DFT results

## the reaction AlH(CH3)2I* + Cu* → AlH(CH3)I* + Cu(CH3)* on Al-terminated θ-CuAl2(001)
RPBE//rev-vdW-DF2 results
remark: this method puts whole depositions too far uphill; the surface itself rearranges
energy of reaction with all species adsorbed separately: -0.12 eV

## clean Si0.75Ge0.25(001)-2×1, band of the Si-Si stretch of SiH3 bonded to Si (mixed with the motion of the slab's own bonds; one mode per cell) at the reacting site after the step SiH4(g) → SiH3* + H* (at the two atoms of one dimer (bare Si and bare Si)), 2.4 nm² cell
DFT (PBEsol) results
remark: the product may have lower forms
wave number (harmonic): 453 cm⁻¹

## a-InGaO (In:Ga = 2:1), H atom (of a hydroxyl; nearest O at 1.005 and 1.66 Å; its O has Ga at 1.98 Å (which has 5 O), Ga at 2.10 Å (5 O), In at 2.14 Å (6 O)) at interstitial H (charge +1; as a hydroxyl; nearest metals Ga at 2.5 Å, Ga at 2.6 Å, In at 2.7 Å, In at 2.8 Å and In at 2.9 Å)
HSE06 on r2SCAN geometries results
remark: such values missed their lab check, which had only other elements; a learned potential made the glass
²H QCC (C_Q): 0.180 MHz
η (EFG): 0.03

## polar orthorhombic (Pca21) ZrO2 with Y on 6.25% of the cation sites, compensating vacancies on 1.56% of the O sites and uncompensated vacancies on 3.12% of the O sites, stress-free, one quasi-random Zr30Y2O61 cell
r2SCAN meta-GGA results
remark: not checked against measurements
average clamped static dielectric constant: 26.5
⟨ε∞⟩: 5.36
low-frequency dielectric constant along [100], the long axis, at constant strain: 22.2
low-frequency dielectric constant along [010], clamped cell: 27.7
ε33^S (static, polar axis c): 29.5

## isolated system of one neutral rhodium atom and one neutral thallium atom, lowest electronic state found, head-on collision, by centre-of-mass energy
scalar-relativistic Hartree-Fock results
remark: not checked against measurements; lacks spin-orbit coupling, which matters here
turning-point distance for a collision energy of 1 eV: 2.307 Å
turning-point distance for a collision energy of 3 eV: 2.109 Å
turning-point distance for a collision energy of 10 eV: 1.833 Å
turning-point distance for a collision energy of 30 eV: 1.567 Å
turning-point distance for a collision energy of 100 eV: 1.265 Å
turning-point distance for a collision energy of 300 eV: 1.001 Å

## 2H-MoS2 (space group P63/mmc), Cu on Mo's site
r2SCAN+rVV10 with HSE06 band edges results
remark: such peaks were too low in GaN; this method missed its lab check on levels
Eem (radiative e⁻ capture, initial charge 0): 0.91 eV

## Si0.5Ge0.5(100)-(2×1), with one F on each dimer atom, etch step F2(g) → F (on a further Si and a further Ge) + F (on its neighbour Ge), with the surface's Si-Ge parted (the first reaction of F2 near the Ge-Ge back bond of (*Ge)2(*SiF)GeF), 1.22 nm² cell
transition-state theory on RPBE//r2SCAN+rVV10 results
remark: r2SCAN+rVV10 missed its lab check on barriers; another bond may react more easily; one random arrangement of the alloy
lg(r/s⁻¹) per free surface site at 25 °C, starting from the gas at a pressure of 1 Torr: -2.1
lg(r/s⁻¹) per free surface site at 250 °C, starting from the gas at a pressure of 1 Torr: 0.1
lg(r/s⁻¹) per free surface site at 600 °C, starting from the gas at a pressure of 1 Torr: 1.5

## rupture of the Si–N linkage of Si(OH)3-NH2, a molecular model of silicon nitride, by F⁻ together with NH4⁺ in aqueous medium, 3 further explicit waters, etchant at 1 mol/L, its parts already together, associative path
ωB97M-V/C-PCM//B3LYP-D4 results
remark: this method missed its lab check; the change with temperature is unreliable; ωB97M-V's Si-N barriers are far below those from measured etch rates
lg(k/s⁻¹) per bond from Eyring theory at 80 °C and c(preassociated etchant) = 1 mol/L: 3.8

## AlCl2* dissociation to AlCl* + Cl* at the (111) surface of rhodium
r2SCAN+rVV10//rev-vdW-DF2 results
remark: this method puts whole depositions too far uphill; the slab's lower magnetic state isn't used
energy of reaction with all species adsorbed separately: -0.27 eV

## pristine Ru(0001), reaction HfI4 → HfI3* + I* at a full inhibitor layer of trimethoxy(propyl)silane (bound by Si(nPr)(OMe)3 → SiC6H15O3* + ½ H2; 1.9 per nm²), 1.57 nm² cell
r2SCAN+rVV10 results
remark: not checked against measurements; the inhibitors move aside, over an unknown barrier; the top may be a constrained point on the way into the layer
transition-state energy referenced to the reactants at infinite separation: -0.90 eV
transition-state energy difference between the inhibited and uninhibited surfaces (inhibited − uninhibited, each at its best site): 4.68 eV

## amorphous SiO2 surface with an OH density of 4.1 nm⁻², reaction Ru(tmm)(CO)3 → Ru(tmm)(CO)2* + CO (Ru(tmm)(CO)3 = tricarbonyl(trimethylenemethane)ruthenium) at a full inhibitor layer of trimethoxy(propyl)silane (bound by Si(nPr)(OMe)3 + H* → SiC5H13O2* + CH4O; 2.8 per nm²), less one molecule per cell,, 1.45 nm² cell
optB88-vdW//r2SCAN+rVV10 results
remark: not checked against measurements; one patch of a glass that a learned potential made; the separated products may be too high; the slab has a lower form
energy of the separated products relative to the separated reactants: 0.48 eV

## gas-phase silylation Cu(acac)2 + Si2H6 → Cu(SiH3)(acac) + SiH3OC(CH3)(CHC(CH3)(O)), acac: acetylacetonate
transition-state theory with Eckart tunneling on r2SCAN-D4//ωB97X-D3(BJ) results
remark: not checked against measurements
decadic logarithm of the reaction rate constant in cm³ per molecule per second at 100 °C in the high-pressure limit: -29.9
decadic logarithm of the reaction rate constant in cm³ per molecule per second at 200 °C in the high-pressure limit: -26.6
decadic logarithm of the reaction rate constant in cm³ per molecule per second at 300 °C in the high-pressure limit: -24.4
decadic logarithm of the reaction rate constant in cm³ per molecule per second at 400 °C in the high-pressure limit: -22.8

## thermal ALD of Mo3Si on Si-terminated Mo3Si(110) from MoF6, then SiH3N(CH3)2, doses: 10 Pa for 2 s then 100 Pa for 10 s, with 5 s purges
a mean-field microkinetic model on r2SCAN+rVV10//rev-vdW-DF2 (worse than guessing on published processes) results
remark: this model missed its lab check; some by-products' volatility is assumed; saturation is unsure, as dense layers rebuild the surface; no growth of Mo3Si, with solid C favoured; that may be false, as this functional puts deposition too far uphill; not yet steady
net growth per cycle (GPC) of Mo at 100 °C: 0.055 atoms/nm²
net growth per cycle (GPC) of Si at 100 °C: 0.11 atoms/nm²

## MoSi2(s) formation via MoI4(g) + 6 SiH2I2(g) → MoSi2(s) + 4 SiI4(g) + 6 H2(g)
rev-vdW-DF2 results
remark: this method missed its lab check, putting depositions too far uphill
reaction energy (electronic): -3.52 eV
reaction Gibbs energy at 200 °C with all gaseous species at partial pressures of 1 bar: -4.39 eV
reaction Gibbs energy at 300 °C with all gaseous species at partial pressures of 1 bar: -4.54 eV
reaction Gibbs energy at 400 °C with all gaseous species at partial pressures of 1 bar: -4.70 eV

## gas-phase dissociative electron attachment e⁻ + MePO3H2 → CH2P(O)(OH)2 + H⁻, parent molecule: methylphosphonic acid
ωB97M-V//ωB97X-D3(BJ) results
remark: not checked against measurements
Eth (thermochemical, 0 K): 3.66 eV

## barium-doped tetragonal HfO2 (space group P42/nmc) with Ba on 6.25% of its cation sites and compensating vacancies on 3.12% of its O sites, clamped to the polar phase's (001) plane at +2% biaxial strain, in its own lowest orientation, one quasi-random Hf30Ba2O62 cell
DFT-LDA results
remark: not checked against measurements; the tetragonal cell is distorted, and is tetragonal only on average
⟨ε∞⟩: 5.05